We ran HSE03 on K3ZnF6 (space group P-1, triclinic) and found that its bulk modulus is 35 GPa.

When CaAg2S2 (space group P-3m1, trigonal) is calculated with TASK, the electron band mass is 0.26 m₀.